Computed values

HSE06-D3(BJ)//r²SCAN+rVV10 predicts that the reaction O-SiI3* + H2O → O-SiI2(OH)* + HI (co-reactant's ligand exchange; following O-H* + SiI4 → O-SiI3* + HI; the grafted Si is bonded to one O of the surface) on SiO2(101) (α-cristobalite, 4.9 single silanols/nm²) (cell area 1.63 nm²) has a theoretical band gap of the thin slab before the reaction step (surface states included) of 4.74 eV, an E_HOMO − E_vac of the slab before the reaction step of -7.37 eV, a slab LUMO energy relative to vacuum before the reaction step of -2.63 eV, a theoretical gap between the highest occupied and lowest unoccupied levels of the thin slab at the transition state (surface states included) of 3.50 eV, a theoretical gap between the highest occupied and lowest unoccupied levels of the reacted thin slab (surface states included, any gaseous product removed) of 5.58 eV and a highest occupied level of the slab relative to the vacuum level after the reaction and removal of any gaseous product of -7.41 eV.
HSE06-D3(BJ)//r²SCAN+rVV10 predicts that the etch step H(g) → H (on the site's own Si), with none of the surface's bonds parted (the first reaction of H• near the Si-Si chain bond of (*Si)(*SiF)2SiF) on Si(110), with one F on each top Si atom (1.25 nm² cell) (remark: its k-points omit Γ, so the gap may be too wide) has a theoretical initial thin-slab band gap including surface states of 2.43 eV, an E_HOMO − E_vac of the slab before reaction of -7.38 eV, a lowest unoccupied level of the slab relative to the vacuum level before reaction of -4.95 eV and a theoretical post-reaction thin-slab bandgap (products adsorbed, surface states included) of 0.95 eV.
HSE06-D3(BJ)//r²SCAN+rVV10 predicts that the etch step F2(g) → F (on the site's neighbour Si) + F (on the site's own Si), with the surface's Si-Si (the named bond) parted (the first reaction of F2 near the Si-Si back bond of (*GeH)(*Si)2SiH) on Si0.5Ge0.5(100)-(2×1), with one H on each dimer atom (near the site: one Si that starts bonded to Si at 2.35, Si at 2.36, Si at 2.40 and Ge at 2.41 Å, 1.22 nm² cell) (remark: its k-points omit Γ, so the gap may be too wide; one random arrangement of the alloy) has a theoretical initial thin-slab band gap including surface states of 2.07 eV, an E_HOMO − E_vac of the slab before reaction of -5.27 eV, a lowest unoccupied level of the slab relative to the vacuum level before reaction of -3.20 eV and a theoretical post-reaction thin-slab bandgap (products adsorbed, surface states included) of 2.13 eV.
HSE06-D3(BJ)//r²SCAN+rVV10 predicts that the reaction N-H* + SiH3(NEt2) → N-SiH3* + HNEt2 (first ligand exchange) on β-Si3N4(0001) with NH2 at 6.0 × 10¹⁴ cm⁻² and NH at 6.0 × 10¹⁴ cm⁻² (cell area 1.50 nm²) has a theoretical band gap of the thin slab before the reaction step (surface states included) of 4.14 eV, an E_HOMO − E_vac of the slab before the reaction step of -4.87 eV, a slab LUMO energy relative to vacuum before the reaction step of -0.73 eV, a theoretical gap between the highest occupied and lowest unoccupied levels of the thin slab at the transition state (surface states included) of 4.19 eV, a theoretical gap between the highest occupied and lowest unoccupied levels of the reacted thin slab (surface states included, any gaseous product removed) of 4.34 eV and a highest occupied level of the slab relative to the vacuum level after the reaction and removal of any gaseous product of -5.15 eV.
r²SCAN+rVV10 gives the etch step (*C)2(*CH)CH + HF(g) + HF(g) → (*C)2(*CH)CF + HF(g) + H2(g) (HF replacing H, with a second HF as the proton's relay) on diamond(100)-(2×1), with one H on each dimer atom (cell area 1.01 nm²) (remark: its k-points omit Γ, so the gap may be too wide) a theoretical initial thin-slab band gap including surface states of 4.36 eV and a theoretical electronic band gap of the thin slab model at the end of the step, including surface states, with any evolved gas removed of 4.38 eV.
HSE06-D3(BJ)//r²SCAN+rVV10 predicts that the reaction O-AlMe(OiPr)* + N2O → O-Al(OMe)(OiPr)* + N2 (oxidant's insertion; following O-H* + AlMe2(OiPr) → O-AlMe(OiPr)* + CH4; the grafted Al is bonded to one O and one OH of the surface) on hydroxylated Al2O3(0001) of the α phase, with 15.3 bridging OH groups per nm² (cell area 1.37 nm²) has a theoretical band gap of the thin slab before the reaction step (surface states included) of 5.50 eV, an E_HOMO − E_vac of the slab before the reaction step of -6.43 eV, a slab LUMO energy relative to vacuum before the reaction step of -0.92 eV, a theoretical gap between the highest occupied and lowest unoccupied levels of the thin slab at the transition state (surface states included) of 2.90 eV, a theoretical gap between the highest occupied and lowest unoccupied levels of the reacted thin slab (surface states included, any gaseous product removed) of 5.65 eV and a highest occupied level of the slab relative to the vacuum level after the reaction and removal of any gaseous product of -6.61 eV.